With r2SCAN meta-GGA, we obtain for calcium ferrite-type strontium scandate a net moment of 0.0 μB per atom.